Computed values

compound  system  functional  remark  Al 2p binding energy shift with respect to the pristine bulk [eV]  initial-state component of the aluminum 2p XPS chemical shift, referenced to the defect-free host [eV]  ΔE_B(Al 2p) due to final-state effects (vs. the pristine host) [eV]
cubic AlAs  C substitutional on As complexed with a Si substitutional on Al (CAs–SiAl), charge 0, atom: Al with 1 C at 2.08 Å and 3 As at 2.51 to 2.54 Å, 2.1 Å from the defect  r2SCAN ΔSCF  such values missed their lab check, which had only other elements; one k-point can split like atoms by about 0.3 eV  0.19  0.12  0.07